DFT results

With HSE06 (relaxed in HSE06), we obtain for the N_O defect in melt-quenched amorphous InGaZnO₄ (quench rate: 3 K/ps) (at the oxygen site bound to gallium at 1.84 and 1.86 Å and to indium at 2.20 Å before defect formation) (remark: a learned potential made the glass; not checked against measurements, and a related check on crystals missed; one site in one model; includes a lasting rearrangement of the glass) an E_CBM - E(1+/0) of 1.26 eV, an E(1+/1-) - E_VBM of 1.51 eV and an E(1+/0) - E_VBM of 1.52 eV.